Computed values

PdO2 (P63mc) / r2SCAN+rVV10 shifted to the HSE06 gap / onset of direct absorption at 1 per μm: 2.95 eV / theoretical onset above band gap: 0.36 eV / onset of direct absorption at 10 per μm: 3.24 eV / direct absorption at 589 nm: 0.00 per μm / efficiency of an ideal solar cell 0.5 μm thick by direct absorption: 4.4 %
rhombohedral As1 P1 (R$\bar{3}$m, rhombohedral) / r2SCAN+rVV10 / electrons per atom (filled shells, As 4s): 1.8 / band centre from the Fermi level (filled shells, As 4s): -11.47 eV / electrons per atom (filled shells, As 4p): 3.2 / band centre from the Fermi level (filled shells, As 4p): -4.61 eV / electrons per atom (filled shells, P 3p): 3.3 / band centre from the Fermi level (filled shells, P 3p): -5.51 eV
tetragonal Fe4 Ta1 Zr3 (P4/mmm, tetragonal) / r²SCAN / mean Bader basin volume (Zr): 14.2 Å³ / mean Bader basin volume (Ta): 15.3 Å³ / mean Bader basin volume (Fe): 16.8 Å³
cubic Co1 Hf1 Ni1 Zn1 (F$\bar{4}$3m, cubic) / r²SCAN / reflectance (450 nm): 43 % / reflectance (550 nm): 55 % / reflectance (633 nm): 53 % / reflectance (650 nm): 53 %
ZrCuGeAs (P4/nmm) / r²SCAN / absorption of a small sphere in water (400 to 700 nm): 11 μm²/μm³ / absorption of a small sphere in water (700 to 1350 nm): 4.8 μm²/μm³
monoclinic Au4 Cu2 Zn3 (C2/m, monoclinic) / r²SCAN / nearest neighbours (Au–Zn): 2.64 Å / nearest neighbours (Cu–Au): 2.66 Å
orthorhombic Sr1 Zn3 (Cmcm, orthorhombic) / r²SCAN / plasma frequency: 4.77 eV / rms Fermi velocity: 6.74 ×10⁵ m/s / resistivity times mean free path: 15.5 ×10⁻¹⁶ Ω m² / lowest plasma frequency: 3.48 eV / highest plasma frequency: 5.68 eV / resistivity times mean free path along best axis: 11.6 ×10⁻¹⁶ Ω m²
tetragonal Al1 Pt6 Ti1 (P4/mmm, tetragonal) / r²SCAN / reflectance (450 nm): 68 % / reflectance (550 nm): 62 % / reflectance (633 nm): 59 % / reflectance (650 nm): 58 %
cubic In1 Pd1 Ti6 (Pm$\bar{3}$, cubic) / r²SCAN / net magnetic moment: 0.00 μB per atom
tetragonal Co2 Mg1 V1 (P4/mmm, tetragonal) / r²SCAN / field gradient Vzz (Mg): -0.68 ×10²¹ V/m² / field gradient's asymmetry (Mg): 0.00 / quadrupole coupling size (Mg): 3.29 MHz / highest NQR line (Mg): 0.987 MHz / field gradient Vzz (V): 1.94 ×10²¹ V/m² / field gradient's asymmetry (V): 0.00
alpha-CdSO4 (Pmn21) / r²SCAN / electrons per atom (filled shells, Cd 4d): 10 / band centre from the valence band top (filled shells, Cd 4d): -5.99 eV / electrons per atom (filled shells, S 3p): 1.2 / band centre from the valence band top (filled shells, S 3p): -6.05 eV / electrons per atom (filled shells, O 2p): 5.0 / band centre from the valence band top (filled shells, O 2p): -2.89 eV
orthorhombic In1 La1 Ni2 (Pmma, orthorhombic) / r²SCAN / field gradient Vzz (La): -3.45 ×10²¹ V/m² / field gradient's asymmetry (La): 0.16 / quadrupole coupling size (La): 17.2 MHz / highest NQR line (La): 3.67 MHz / field gradient Vzz (In): 6.23 ×10²¹ V/m² / field gradient's asymmetry (In): 0.04